{"formula": "ordered In0.25Ga0.5Al0.25Sb", "sg": "P-42m", "xc": "PET-MAD-S 1.6 (machine-learned potential)", "remark": "without LO-TO splitting", "maximum zone-center phonon frequency (no LO-TO splitting) [cm⁻¹]": 302}